Compound & Symmetry & Functional & Formation energy from the elements [eV/atom] \\
\hline
Sn2Si4C3Ge3 & P3m1 & DFT-LDA & 0.44 \\